When SrCa₃Au₄ in P3m1, No. 156 is calculated with PET-OMat-S (machine-learned potential), the lowest zone-center optical phonon frequency (negative if imaginary) is 29.96 cm⁻¹.
When Ru4Cu3Ag2 in Imm2 is calculated with PET-OMat-S (machine-learned potential), the lowest zone-center optical phonon frequency (negative if imaginary) is 87.31 cm⁻¹.
When trigonal Se in P3221 is calculated with r²SCAN (remark: doubtful: it relaxed to a cell whose proportions differ from the given one's by over 8%), the lowest zone-center optical phonon frequency (negative if imaginary) is 91.81 cm⁻¹.
When V₅Ge in Cmmm, No. 65 is calculated with PET-OMat-S (machine-learned potential), the lowest zone-center optical phonon frequency (negative if imaginary) is 125.8 cm⁻¹.
When S (sulfur) in I4/mmm, No. 139 is calculated with LDA, the lowest zone-center optical phonon frequency (negative if imaginary) is 196.7 cm⁻¹.
We ran optB88-vdW on ZrTe2 in P-3m1 and found that its lowest zone-center optical phonon frequency (negative if imaginary) is 98.96 cm⁻¹.
When Ru5Co2Ni in R-3m is calculated with MACE-MPA-0 (machine-learned potential), the lowest zone-center optical phonon frequency (negative if imaginary) is 87.34 cm⁻¹.
When NbPt₅Pd₂ in I4/mmm, No. 139 is calculated with PET-OMAD-S (machine-learned potential), the lowest zone-center optical phonon frequency (negative if imaginary) is 87.71 cm⁻¹.